Simulation summary

Task: estimate the rev-vdW-DF2 result for one gallium atom incorporated on the titanium sublattice of TiSi at 3.1 Å below the Si/Ti-terminated (210) face (in the b < c < a setting, Ga leaves the lattice site during relaxation).
Answer: height of Ga relative to the top atomic plane of the clean surface -2.30 Å, Ga offset from the lattice site 0.89 Å, Ga–Si nearest-neighbour distance 2.54 Å, Ga–Ti nearest-neighbour distance 2.57 Å, net Bader charge of Ga -0.06 e and Δr_max (host atoms) 0.75 Å